First-principles data

We ran DFT-r2SCAN on the Mn_Ir-H_i pair in Ir in Fm$\bar{3}$m (108-site cell, d$_{pair}$ = 1.98 Å, 4 host neighbors in common, CN(H–Ir) = 5) and found that its Mn site moment, m(Mn) is 3.55 μB and its H site moment, m(H) is 0.00 μB.